DFT results

SnSi5 in P3m1, No. 156; r2SCAN; computed smallest direct gap 0.690 eV
In2Al3N5 in R3m, No. 160; DD-RSH-CAM; computed smallest direct gap 2.511 eV
LaAuSe2 in C2/m, No. 12, biaxially strained by -3% in the (001) plane, cell otherwise fixed; rMS-RPBEl; computed smallest direct gap 1.461 eV
YAlN2 in P3m1, No. 156, under uniaxial strain of +1.5% in the [1-100] direction; PBEsol; computed smallest direct gap 2.278 eV
double perovskite Sr2AlTaO6 in Fm-3m, at 2 GPa; LMBJ; computed smallest direct gap 5.094 eV
Mg2CdZnTe4 in Cm, No. 8, under uniaxial strain of -1.5% in the [010] direction; SCAN; computed smallest direct gap 1.737 eV
AlB4P3As2 in R3m, No. 160; LDA (remark: doubtful: the gap is so narrow that the bands may be crossed or inverted); computed smallest direct gap 1.556 eV
MgLa2HfO6 in R3, No. 146; HSE06; computed smallest direct gap 6.438 eV; hole mass (harmonic mean over directions) 1.080 m_e